Computed values

Within PET-OMat-S (machine-learned potential), a neutral Zrᵢ center in GaZr₂ (space group P6₃/mmc) (gallium-rich, 36 atoms/cell) is found to have an energy of formation of 4.87 eV.

Within PBEsol+D3(BJ), the (1 0 0) surface plane of Sr₅Se₄Te (space group I4/m) (d_slab = 5.0 Å) (remark: doubtful: it includes the strain energy of another functional's geometry) is found to have a specific surface energy of 0.80 J/m2.

AgPtCu10 (space group I4/mmm) was studied in SevenNet-0 (machine-learned potential), where its Voigt–Reuss–Hill shear modulus equals 37.95 GPa, its Hill Young's modulus EH equals 104.4 GPa, its largest normal-mode wavenumber at the simulation cell's Brillouin-zone center equals 227.7 cm⁻¹, its Poisson's ratio (Voigt–Reuss–Hill average) equals 0.375, its vL (polycrystal) equals 4.308 km s⁻¹ and its vt (polycrystal) equals 1.926 km s⁻¹.

Within r2SCAN meta-GGA, the (0 1 0) surface plane of Ni₄Pt₃ (space group Immm) (d_slab = 8.9 Å) is found to have a work function φ of 5.08 eV.

Within HISS+SOC, the (001) surface of GaNbO4 (space group P2/c) (4.9 Å film) is found to have an E_vac − E_VBM of 8.83 eV.

Ti4SnC2P (space group P-6m2) was studied in r2SCAN meta-GGA, where its electronic density of states near the Fermi level (within about 0.2 eV) equals 0.323 states/eV per atom.

The (1 0 0) surface plane of okayamalite (Ca₂B₂SiO₇) (d_slab = 7.1 Å) was studied in HSE06 hybrid DFT, where its mean NN distance equals 1.571 Å, its geometric slab thickness excluding atomic radii equals 5.857 Å and its min. internuclear distance equals 1.313 Å.

A neutral V_Sn center in Zr₅BSn₃ (space group P6₃/mcm) (36-atom simulation cell) was studied in r2SCAN+SOC, where its electronic density of states near the Fermi level (within about 0.4 eV) equals 0.637 states/eV per atom.

Within r2SCAN meta-GGA, the (10-10) surface of Mn2Ga2Ge (space group P-3m1) (7.1 Å film) is found to have an electronic density of states near the Fermi level (within about 0.2 eV) of 0.434 states/eV per atom, a spin polarisation of the electronic states near the Fermi level of -22.11 % and a maximum site-projected spin moment of 3.923 μB.

The (101̄0) surface plane of Al₆MnSi₂ (space group P6̄2m) (d_slab = 11.8 Å) was studied in HSE12s, where its work function φ equals 3.59 eV.

The (1 1 0) surface plane of Ni₃Ir (space group P4/mmm) (d_slab = 7.3 Å) was studied in DFT-LDA, where its work function φ equals 4.98 eV.

A neutral V_F center (site 2 of 2) in a sheet of ReOF₂ (32-atom simulation cell) was studied in r2SCAN meta-GGA (remark: doubtful: a missing or small moment may come from starting with too little spin, or none), where its calculated electronic gap between occupied and empty levels equals 0.000 eV.